With PBEsol+D3, we obtain for the (11-20) surface plane of rhombohedral As1 Br6 K1 Li2 (space group R-3, rhombohedral) (13.4 Å film) a calculated lowest direct bandgap of 2.560 eV.
With PET-OMat-S (machine-learned potential), we obtain for orthorhombic ZrNbFe$_{2}$As$_{2}$ (zirconium niobium iron arsenide) (space group Pmn2$_{1}$, orthorhombic) a bulk elastic modulus of 186 GPa.
With MS1, we obtain for the (110) surface plane of cubic intermetallic VWMoRu (space group F-43m, cubic) (8.7 Å film) a density of electronic states g(E) within roughly 0.2 eV on either side of the Fermi level of 0.838 states/eV per atom.
Calculations on tetragonal intermetallic ZrIn$_{3}$ (space group I4/mmm, tetragonal) with CHGNet 0.3.0 (machine-learned potential) yield a mean atomic volume of 23.3 Å3/atom.
With PBEsol+DMFT, we obtain for the point defect Zn$_{\mathrm{Cu}}$ (site 5 of 5) in triclinic Sc$_{5}$Cu$_{5}$O$_{13}$ (scandium copper oxide) (space group P1, triclinic) (1 in 10) a maximum PM-phase persistent d-shell moment of 0.802 Bohr magnetons and a largest instantaneous d-shell magnetic moment of 0.948 Bohr magnetons.
With DFT-HSE06, we obtain for the point defect Ga$_{\mathrm{Al}}$ (site 1 of 6) in trigonal intermetallic RhCu$_{3}$Al$_{6}$ (space group P3m1, trigonal) (1 in 18) an energy of substitution of 0.20 eV.
With DFT-PBEsol, we obtain for the (10-10) surface plane of trigonal Au$_{3}$Bi$_{5}$Sb (gold bismuth antimonide) (space group P31m, trigonal) (17.6 Å film) a mean NN distance of 2.849 Å, a film thickness measured between the outermost atomic centers of 16.05 Å and a closest atom–atom distance of 2.769 Å.
Calculations on the (100) surface of YFePdSi2 (space group I-4m2) (7.9 Å film) with DFT-HSE06 (remark: doubtful) yield a work function of 4.17 eV.
With DFT-r2SCAN, we obtain for the (0001) surface of Ti3AsSe3 (space group P63/m) (8.8 Å film) an E$_{surf}$ of 0.96 J m⁻².
Calculations on the (10-10) surface of alpha-NiS (space group P63/mmc) (11.8 Å film) with DFT-PBEsol yield an E$_{surf}$ of 0.64 J m⁻².
Calculations on monoclinic Pt$_{2}$S$_{3}$ (platinum sulfide) (space group C2/m, monoclinic) with r2SCAN+D3(BJ) yield a density of electronic states g(E) within roughly 0.4 eV on either side of the Fermi level of 0.223 states/eV per atom.
Calculations on orthorhombic Br1 Cs4 H3 (space group Pmmm, orthorhombic) with PET-MAD-S 1.6 (machine-learned potential) yield a formation energy of -0.69 eV atom⁻¹.
With HSEsol, we obtain for monoclinic In3 N1 P1 Sb1 (space group Cm, monoclinic) a calculated bandgap of 0.00 eV.
With MS-B86bl, we obtain for the (100) surface plane of tetragonal intermetallic CoPtCu$_{2}$ (space group I4/mmm, tetragonal) (7.3 Å film) a magnetization M of 0.56 μB/atom.
Calculations on the (110) surface plane of tetragonal intermetallic V$_{3}$CoNi$_{2}$ (space group P4/mmm, tetragonal) (7.1 Å film) with DFT-PBEsol yield a density of electronic states g(E) within roughly 0.2 eV on either side of the Fermi level of 1.428 states/eV per atom.
With HSE03, we obtain for the point defect Co$_{\mathrm{Cu}}$ in cubic intermetallic Pd$_{7}$Cu (space group Fm-3m, cubic) (1 in 4) a spin polarisation of the electronic states near the Fermi level of -64.25 % and a maximum atom-resolved spin moment of 2.568 Bohr magnetons.
Calculations on the point defect P$_{\mathrm{S}}$ (site 3 of 3) in rhombohedral CdS (cadmium sulfide) (space group R3m, rhombohedral) (1 in 12) with DFT-PBEsol yield an energy of substitution of 2.33 eV.
Calculations on the (010) surface plane of monoclinic Al2 Ga3 P2 Sb3 (space group Cm, monoclinic) (4.1 Å film) with DFT-r2SCAN yield an E$_{surf}$ of 0.55 J m⁻².
Calculations on the (110) surface plane of tetragonal AgAlO$_{2}$ (silver aluminum oxide) (space group I-42d, tetragonal) (5.2 Å film) with BLYP (remark: doubtful: it includes the strain energy of another functional's geometry) yield an E$_{surf}$ of 1.07 J m⁻².
Calculations on the point defect Ag$_{\mathrm{Rh}}$ (q = 0) in cubic intermetallic RhAg$_{7}$ (space group Fm-3m, cubic) (32-atom cell, Ag-rich) with DFT-PBEsol yield a defect formation enthalpy ΔH$_{f}$ of -0.12 eV.
With DFT-HSE06, we obtain for orthorhombic intermetallic Pd$_{3}$Cu$_{3}$Sn$_{2}$ (space group Pmm2, orthorhombic) a density of electronic states g(E) within roughly 0.4 eV on either side of the Fermi level of 0.273 states/eV per atom.
Calculations on the point defect As$_{\mathrm{Al}}$ in AlSb (aluminum antimonide) (1 in 27) with DFT-r2SCAN yield a calculated widest DOS gap near the Fermi level E$_{F}$ of 0.604 eV and a calculated E$_{LUMO}$ − E$_{HOMO}$ of 0.604 eV. When undoped AlSb (zincblende, F-43m) is measured, the band gap is 1.62 eV.
Calculations on the point defect v$_{\mathrm{As}}$ (q = 0) in tetragonal VPd$_{5}$As (vanadium palladium arsenide) (space group P4/mmm, tetragonal) (28-atom cell) with DFT-r2SCAN yield a density of electronic states g(E) within roughly 0.4 eV on either side of the Fermi level of 0.504 states/eV per atom, a spin polarisation of the electronic states near the Fermi level of 46.43 %, a net μ$_{spin}$ per cell of 6.403 Bohr magnetons and a maximum atom-resolved spin moment of 1.772 Bohr magnetons.
Calculations on the (10-10) surface plane of trigonal Pt3 Se1 Te5 (space group P31m, trigonal) (12.1 Å film) with DFT-PBEsol yield an E$_{surf}$ of 0.94 J m⁻².
With SOGGA, we obtain for tetragonal intermetallic SrMg$_{2}$PtIn (space group I4mm, tetragonal) a density of electronic states g(E) within roughly 0.2 eV on either side of the Fermi level of 0.535 states/eV per atom.
With DFT-PBEsol, we obtain for triclinic Hg1 Mg1 Se1 Te3 Zn2 (space group P1, triclinic) a VRH shear modulus G of 17.93 GPa, a Young's modulus (Voigt–Reuss–Hill average) of 47.67 GPa, a highest zone-center phonon frequency of the computed cell of 271.4 cm⁻¹, a MgHgZn$_{2}$Te$_{4}$–MgHgZn$_{2}$Se$_{4}$ mixing energy (I-4 endmembers as reference) of 7.345 meV atom⁻¹, a Voigt-Reuss-Hill Poisson ratio ν$_{VRH}$ of 0.329 and a longitudinal wave velocity of the polycrystalline aggregate of 3.478 km s⁻¹.
With PET-OMAD-S (machine-learned potential), we obtain for rhombohedral Zr$_{2}$WVC$_{4}$ (zirconium tungsten vanadium carbide) (space group R3m, rhombohedral) a mean atomic volume of 11.0 Å3/atom.
With DFT-PBEsol, we obtain for the (010) surface plane of orthorhombic Al2 As2 Ga1 Sb1 (space group Imm2, orthorhombic) (12.4 Å film) an IP of 4.75 eV.
With DFT-r2SCAN, we obtain for the (110) surface plane of cubic Fr$_{2}$NbBr$_{6}$ (francium niobium bromide) (space group Fm-3m, cubic) (7.6 Å film) a calculated bandgap of 0.00 eV.
With DFT-r2SCAN, we obtain for a neutral Sc vacancy (6-fold site) in MgSc4C2S (space group P-6m2) (32-atom cell) a density of electronic states g(E) within roughly 0.4 eV on either side of the Fermi level of 0.332 states/eV per atom.
With r2SCAN+rVV10, we obtain for orthorhombic intermetallic TiRh$_{3}$In$_{2}$ (space group Cmmm, orthorhombic) (remark: doubtful: it includes the strain energy of another functional's geometry) a formation energy of -0.68 eV atom⁻¹.
Calculations on the point defect Br$_{\mathrm{S}}$ in tetragonal Y$_{5}$SnS$_{4}$ (yttrium tin sulfide) (space group I4/m, tetragonal) (1 in 12) with DFT-PBEsol yield an energy of substitution of 1.67 eV.